DFT results

With DFT-PBEsol, we obtain for MnRu5Sn6 in C2/m a formation energy of -0.05 eV per atom.